Simulation summary

Crystal & Space group & Case & Functional & Calculated least direct gap [eV] & expt. \\
\hline
bismuth telluroiodide & P3m1 & - & r2SCAN+rVV10 & 1.50 & BiTeI (P-3m1): band gap 0.38 eV \\
Cs2TeI6 & Fm-3m & on the r2SCAN+rVV10 structure & evGW0 & 2.92 & - \\
bytízite (Cu₃SbSe₃) & - & r2SCAN-optimized structure & r2SCANh & 1.45 & - \\
Sn₂Ta₂O₇ & Fd3̄m & r2SCAN-optimized structure & mBJ & 1.87 & - \\